Simulation summary

When SrSnPb2 (P4/mmm, no. 123) (under 0.5 GPa) is calculated with DFT-PBE (remark: doubtful), the density of states within about 0.2 eV of the Fermi energy is 0.421 states/eV per atom and the average electron speed at the Fermi level is 4.712 10⁵ m/s.
We ran DFT-PBE on IrCoNi2Si4 (Pm, no. 6) ((001)-plane biaxial strain: +3%, cell clamped out of plane) and found that its density of states within about 0.2 eV of the Fermi energy is 0.397 states/eV per atom, its E(ε) − E(0) is 28.26 meV atom⁻¹ and its ⟨σ∥⟩ (tension positive) is 10.80 GPa.